Computed values

| Compound | Symmetry | Case | Method | Remark | Result |
|---|---|---|---|---|---|
| barium copper gold phosphide Ba2CuAuP2 | P-6m2 | - | r2SCAN+rVV10 | - | electric field gradient Vzz at Au 59.8 ×10²¹ V/m²; EFG asymmetry (Au) 0.00; magnitude of e²qQ/h at the Au site 791 MHz; highest zero-field quadrupole resonance frequency of the Au nuclei 395 MHz |
| Ru-Pt-Al compound RuPtAl2 | P4/mmm | - | r²SCAN | - | position of the lowest plasmon resonance 20.33 eV; width of the photon-energy range with hyperbolic dispersion 0.00 eV |
| rubidium chromium selenide RbCr3Se3 | P63/m | - | r²SCAN | - | T_ord (mean field) 914 K; bandwidth of spin-wave excitations 207 meV |
| CdAl4As4Se | R3m | - | HSE06 + spin-orbit coupling | - | intrinsic σ/τ along the a axis at 900 K 1.4e-05 ×10¹⁸ per Ω m s; undoped electrical conductivity over relaxation time along the c axis at 900 K 6.5e-06 ×10¹⁸ per Ω m s |
| Mg-V-Rh-Ir compound MgVRhIr | P4mm | - | r²SCAN | - | magnitude of e²qQ/h at the Ir site 297 MHz; highest zero-field quadrupole resonance frequency of the Ir nuclei 148 MHz |
| hafnium iron phosphide Hf3Fe4P4 | Immm | - | r2SCAN + spin-orbit coupling | - | magnetocrystalline anisotropy K 0.51 MJ/m³; magneto-crystalline anisotropy energy E_MCA 0.12 meV per magnetic atom; anisotropy field Ba 2.1 T; magnetic hardness parameter κ 1.32; theoretical maximum energy product 73 kJ/m³ |
| Mn-Pt-Cu compound MnPt3Cu | Cmcm | - | r2SCAN + spin-orbit coupling | - | orbital moment μL of Mn for spins parallel to [1 −0.36 0] 0.037 Bohr magnetons; Mn orbital moment for magnetization along the c axis 0.049 Bohr magnetons |
| La2W2O9 | P-1 | interstitial W | r2SCAN with HSE06 band edges | - | ZPL (e⁻ capture at q = +6) 2.33 eV |
| rubidium iridium fluoride RbIr2F11 | Ibam | - | r²SCAN | - | electric field gradient Vzz at Ir 2.10 ×10²¹ V/m²; EFG asymmetry (Ir) 0.22 |
| P43212 Cu2S(102) on R3m Sb2TeSe2(0001) | - | - | r2SCAN+rVV10 with HSE06 band edges | this method missed its lab check | valence band offset ΔEv (positive if lower in Sb2TeSe2) 0.11 eV; conduction band offset ΔEc (positive if lower in Sb2TeSe2) 1.10 eV |
| barium vanadium selenide Ba3V2Se8 | R-3m | p-type transport | HSE06 + spin-orbit coupling | - | (PF/τ)_max (300 K) 7.0 ×10¹⁰ W/(m K² s) |
| CaAgAu | Pnma | 197Au Mössbauer spectrum | r²SCAN | - | Au quadrupole splitting 2.24 mm/s; electric field gradient Vzz at Au 18.3 ×10²¹ V/m²; EFG asymmetry (Au) 0.99 |
| In0.5625Al0.4375As0.3125Sb0.6875/In0.25Al0.75As0.125Sb0.875 heterojunction, coherently strained to (001)-oriented GaSb | - | - | HSE06 + spin-orbit coupling | - | conduction band offset ΔEc (positive if lower in In0.5625Al0.4375As0.3125Sb0.6875) 0.442 eV |
| SrAg3Rh4O12 | Im-3 | - | HSE06 | - | maximum magnitude of the atomic-sphere moment μ(Rh) 0.50 Bohr magnetons |
| Ba-Ni-Ir compound Ba2Ni2Ir | R-3m | 193Ir Mössbauer effect | r2SCAN+rVV10 | - | Ir quadrupole splitting 2.37 mm/s; electric field gradient Vzz at Ir 15.4 ×10²¹ V/m²; EFG asymmetry (Ir) 0.00 |
| rutile SnO2 | P42/mnm | Nb on Sn's site, in the growth that favours it most | r2SCAN with HSE06 band edges | further charges may be stable | formation energy at the VBM for charge state +1 -2.63 eV; formation energy at the VBM for charge state 0 0.17 eV |
| Sb(0001) on LiCl(110) | - | - | r2SCAN+rVV10 | - | interlayer distance at the interface 3.00 angstrom |
| Magnéli phase Ti4O7 | - | - | HSE06 | - | spin magnetic moment of Ti 0.66 Bohr magnetons |
| barium gold oxide BaAu2O4 | I41/a | chlorine substituting for oxygen, chemical potentials set by the host's decomposition products | r2SCAN with HSE06 band edges | further charges may be stable | formation energy at the VBM for charge state +1 1.18 eV |
| RbBa2OsO6 | P21/c | - | r²SCAN | - | electric field gradient Vzz at Os 20.4 ×10²¹ V/m²; EFG asymmetry (Os) 0.43; magnitude of e²qQ/h at the Os site 424 MHz; highest zero-field quadrupole resonance frequency of the Os nuclei 218 MHz |
| vanadium iron germanide V2Fe3Ge | P63/mmc | - | r2SCAN + spin-orbit coupling | - | magnetocrystalline anisotropy K 0.55 MJ/m³; magneto-crystalline anisotropy energy E_MCA 0.053 meV per magnetic atom |
| P63/mmc Zr2InN(0001) on I-42d SiO2(101) | - | - | r2SCAN+rVV10 | this method failed a lab check: work of separation | interfacial work of separation 2.43 J/m² |
| AgSO4 | P-1 | 300 K | r²SCAN | - | lattice thermal conductivity 3.6 W/(m K); phonon thermal conductivity of the isotopically pure crystal 3.6 W/(m K); lattice thermal conductivity at a grain size of 100 nm 2.9 W/(m K); phonon thermal diffusivity 1.8 mm²/s; heat-capacity-weighted phonon–phonon linewidth in per cent of frequency 2.3 |
| tantalum iridium aluminum antimonide Ta2Ir2AlSb | I-42d | - | r²SCAN | - | electric field gradient Vzz at Ir -16.5 ×10²¹ V/m²; EFG asymmetry (Ir) 0.82 |